[r2SCAN+rVV10] a-Nb2O5, reaction Nb-O + HBr → Nb-Br + H-O of one molecule with one Nb-O bond, once the molecule has reacted with one 2.09 Å bond between the attacked Nb (bonded to 5 O) and the leaving O (bonded to 2 Nb, bond angle 127°), selected for its low transition state (remark: a learned potential made the glass; other bonds change too; the molecule falls apart with no barrier; the attacked bond doesn't fully break): distance between the attacked Nb and the leaving O = 2.32 angstrom, r(Nb_attacked–Br_molecule) = 2.75 angstrom, Br(molecule)–H(transferred) distance = 2.56 angstrom, interatomic distance between the departing O and the migrating H = 0.97 angstrom